Compound; Functional; Remark; Adatom–Cu bond length (shortest) at the lowest-barrier diffusion transition state [Å]; Vertical distance above the clean surface's outermost atom at the saddle of the minimum-barrier hop [Å]; Bader charge at the saddle point of the lowest-barrier hop [e]; Unsigned Hirshfeld spin moment of the adatom in the transition state for the easiest hop [μ_B]
Mo/Cu(111) (single Mo adatom, 0.25 ML I); r2SCAN+rVV10; the added element's arrangement is assumed; 2.56; -0.13; 0.72; 3.42